Calculations on Ruddlesden-Popper Ba2SnO4 [I4/mmm] with HSE06, with a core hole yield a spread of O 1s binding energies across sites (HSE06) of 0.65 eV.